Computed values

PET-OMat-S (machine-learned potential) predicts that substitutional arsenic on the phosphorus site (AsP) (next to 4 In) in AlIn4P4Sb (I-4m2) (1 in 12) has a ΔE_sub of 0.0 eV. r²SCAN gives ScK3H4F2 (P-1) (remark: doubtful) a hole effective mass (harmonic mean over directions) of 1.940 m0. HSE06 predicts that substitutional bismuth on the iron site (BiFe) in Fe3Ge (Pm-3m) (4.17% Bi) has a density of states N(E) averaged over approximately E_F ± 0.4 eV of 0.300 states/eV per atom, a DOS spin polarization near E_F of -16.12 %, a total spin moment m_s of the cell of 67.38 Bohr magnetons and a highest spin magnetic moment among all atomic sites of 3.143 Bohr magnetons. r²SCAN gives neutral indium on the platinum site (InPt) (site 2 of 3) in InPt4La2Si3 (P-4m2) (30-atom cell) an average outward displacement of the defect's nearest neighbors of 0.179 Å and a largest displacement of a host atom of 0.184 Å. PET-MAD-S 1.6 (machine-learned potential) predicts that the (010) surface of ordered In0.5Al0.5S (Ima2) (4.5 Å film) has a specific surface energy of 0.5 J/m^2. LDA gives the (11-20) surface of Ti3VC3N (R3m) (6.0 Å film) (remark: doubtful: it includes the strain energy of another functional's geometry) a specific surface energy of 3.8 J/m^2. r²SCAN gives a neutral antimony vacancy (VSb) (site 1 of 7) in Al6InSb7 (R3m) (42-atom cell) an average outward displacement of the defect's nearest neighbors of -0.281 Å and a largest displacement of a host atom of 0.779 Å. HISS+SOC gives a sheet of BiSF (Pnma) (3 layers) a computed smallest valence-to-conduction band gap at the same k-point of 2.450 eV and a hole effective mass (harmonic mean over directions) of 3.840 m0. LDA gives the (100) surface of SrAuGa2Sn (Imm2) (8.7 Å film) a computed energy band gap of 0.0 eV. r²SCAN gives Cu2MgSiS4 (I-42m) a lattice parameter a of 5.392 Å and a c-axis lattice parameter of 10.23 Å. PBEsol gives substitutional arsenic on the germanium site (AsGe) in Al3ZnCa3Ge2 (P31m) (1 in 6) a ΔE_sub of -0.6 eV. HSE06 predicts that Cs3HSe2O8 phase III has a computed largest gap near E_F of 6.106 eV and a computed ε(lowest unoccupied) − ε(highest occupied) of 6.106 eV. PBEsol+DMFT gives VWO4 (Pmn21) a max. long-lived d moment (PM state) of 1.828 Bohr magnetons and a largest equal-time local magnetic moment of any d shell of 2.174 Bohr magnetons. MS-B86bl gives the (001) surface of AgAu (Imma) (12.1 Å film) (remark: doubtful: it includes the strain energy of another functional's geometry) a specific surface energy of 1.0 J/m^2. PBEsol gives In4SbSe3 (I4/mmm) a mean atomic volume of 25 Å3/atom. optB88-vdW gives substitutional tantalum on the hafnium site (Ta_Hf) in ordered Hf0.5Zr0.5V2 (F-43m) (1 in 4) (remark: doubtful: it includes the strain energy of another functional's geometry) a ΔE_sub of -0.2 eV.